crystal	system	theory	remark	W 4f7/2 binding energy (referenced to the Fermi level, calibrated to one measured line) [eV]	W 4f7/2 binding energy shift relative to the substrate peak [eV]
bare W(110) slab	surface W atom (bonded to 10 W, and to 2 C of the adsorbate; 0.1 Å above the adsorbate-free surface's top heavy atom; one of 2 alike) beside intact adsorbed benzaldehyde, surface coverage 0.88 nm⁻²	PBEsol ΔSCF on r2SCAN+rVV10 geometries	its lab check passed, but had no case like this	31.28	-0.11